orthorhombic ferrous sulphite (Pnma)
functional: r²SCAN+U
mean Bader basin volume (Fe): 10.0 Å³
mean Bader basin volume (S): 9.5 Å³
mean Bader basin volume (O): 12.4 Å³